Compound	Symmetry	Case	Functional	Remark	Result
Ti2Ta2Nb3B4C4(001) surface	Immm	-	RPBE	-	adsorption energy of atomic hydrogen at the GGA-RPBE level -0.79 eV
fcc Pt(111) surface	-	-	RPBE	-	adsorption energy of atomic hydrogen at the GGA-RPBE level -0.33 eV; adsorption energy of atomic sulfur at the GGA-RPBE level -1.51 eV; RPBE adsorption energy of H relative to that of S 1.18 eV
Ni2Al2Si	P-3m1	(0001) surface	RPBE	-	adsorption energy of atomic hydrogen at the GGA-RPBE level -0.42 eV; ΔE_ads(CO) at the RPBE level -0.76 eV; E_ads(H) − E_ads(CO) (RPBE) 0.34 eV
MnP-type PdGe(011) surface	Pnma	-	RPBE	-	adsorption energy of atomic hydrogen at the GGA-RPBE level 0.03 eV
TcCu48Ge7(001) surface	Pmm2	-	RPBE	-	adsorption energy of atomic hydrogen at the GGA-RPBE level -0.18 eV; ΔE_ads(OH) at the RPBE level 0.00 eV; E_ads(H) − E_ads(OH) (RPBE) -0.18 eV
SrLa2Y5NiBi6S2(10-116) surface	R3m	-	RPBE	-	adsorption energy of atomic hydrogen at the GGA-RPBE level -0.06 eV
Fe3CuAl4	P4/mmm	(001) surface	RPBE	-	adsorption energy of atomic hydrogen at the GGA-RPBE level -0.31 eV
PtGa(100) surface	P213	slab: large	RPBE	-	adsorption energy of atomic hydrogen at the GGA-RPBE level -0.10 eV; adsorption energy of atomic sulfur at the GGA-RPBE level -0.53 eV; RPBE adsorption energy of H relative to that of S 0.43 eV
MoMn7Sb4	P4mm	(001) surface, slab: large	RPBE	-	adsorption energy of atomic hydrogen at the GGA-RPBE level -0.05 eV; adsorption energy of atomic nitrogen at the GGA-RPBE level 1.47 eV; RPBE adsorption energy of H relative to that of N -1.52 eV
TiPt6Sn	P4/mmm	-	RPBE	-	adsorption energy of atomic hydrogen at the GGA-RPBE level -0.54 eV; ΔE_ads(CO) at the RPBE level -1.41 eV; E_ads(H) − E_ads(CO) (RPBE) 0.86 eV
Mn2Ir3Ga2(001) surface	Immm	slab: large	RPBE	-	adsorption energy of atomic hydrogen at the GGA-RPBE level 0.03 eV
NiCuZnGa	F-43m	(110) surface, slab: large	RPBE	-	adsorption energy of atomic hydrogen at the GGA-RPBE level -0.13 eV; adsorption energy of atomic sulfur at the GGA-RPBE level -1.09 eV; RPBE adsorption energy of H relative to that of S 0.96 eV
Pd2Ta5N4(0001) surface	P63/mmc	slab: large	RPBE	-	adsorption energy of atomic hydrogen at the GGA-RPBE level -0.07 eV; ΔE_ads(OH) at the RPBE level 0.27 eV; E_ads(H) − E_ads(OH) (RPBE) -0.34 eV
Co2NiSb3(11-20) surface	P63/mcm	-	RPBE	-	adsorption energy of atomic hydrogen at the GGA-RPBE level -0.45 eV
Li2Ir2Zn3Ga	Pn-3m	(111) surface	RPBE	-	adsorption energy of atomic hydrogen at the GGA-RPBE level -0.38 eV; ΔE_ads(OH) at the RPBE level -0.75 eV; E_ads(H) − E_ads(OH) (RPBE) 0.37 eV
MgHf2N3(10-12) surface	P-3m1	slab: large	RPBE	-	adsorption energy of atomic hydrogen at the GGA-RPBE level -0.35 eV
CaLa2ZrO6(010) surface	P21/c	-	RPBE	-	adsorption energy of atomic hydrogen at the GGA-RPBE level 0.70 eV
Mo3NiB3(130) surface	Cmcm	-	RPBE	-	adsorption energy of atomic hydrogen at the GGA-RPBE level -0.85 eV; ΔE_ads(OH) at the RPBE level -1.17 eV; E_ads(H) − E_ads(OH) (RPBE) 0.32 eV
LiSmSi	P-62m	(11-21) surface	RPBE	-	adsorption energy of atomic hydrogen at the GGA-RPBE level -0.56 eV; ΔE_ads(CO) at the RPBE level -1.10 eV; E_ads(H) − E_ads(CO) (RPBE) 0.53 eV
MoMn2FeSn8(110) surface	P422	-	RPBE	-	adsorption energy of atomic hydrogen at the GGA-RPBE level -0.38 eV
Mn3N	I4/mmm	(001) surface	RPBE	-	adsorption energy of atomic hydrogen at the GGA-RPBE level -0.06 eV; ΔE_ads(OH) at the RPBE level 0.39 eV; E_ads(H) − E_ads(OH) (RPBE) -0.45 eV
Fe5AsTe3(001) surface	P4mm	slab: large	RPBE	-	adsorption energy of atomic hydrogen at the GGA-RPBE level 0.38 eV; ΔE_ads(CO) at the RPBE level -0.97 eV; E_ads(H) − E_ads(CO) (RPBE) 1.35 eV
ZnInGeAs3	Cm	-	RPBE	relaxed again to a volume 9% larger than its try's	adsorption energy of atomic hydrogen at the GGA-RPBE level -0.27 eV
FeNi2B(110) surface	Pnma	-	RPBE	-	adsorption energy of atomic hydrogen at the GGA-RPBE level -0.48 eV; ΔE_ads(OH) at the RPBE level -0.61 eV; E_ads(H) − E_ads(OH) (RPBE) 0.13 eV